Task: estimate the PBE0@PBE result for InAl2GaO6 (Cm).
Answer: theoretical band gap 5.33 eV

Measurements on Pd (fcc, Fm-3m) find a mean surface energy of 2.1 J/m².
Q: What does r2SCAN give for the (110) Pd surface (film 11.0 angstroms in thickness) (remark: doubtful: it includes the strain energy of another functional's geometry)?
A: The surface energy is 1.84 J/m2.

Q: What does revPBE give for Fe2CoNiB2 (Cm)?
A: The density of states within about 0.4 eV of the Fermi level is 0.816 states/eV per atom, the spin polarisation near the Fermi level is -39.22 % and the largest spin moment on one atom is 2.034 μB.

Task: estimate the MACE-MPA-0+D3(BJ) (machine-learned potential) result for V_N^{0} (next to 3 In and 3 Sc) in Sc3In2N5 (C2/m) (30-atom host supercell, chemical potentials taken from the elemental phases).
Answer: formation energy 2.32 eV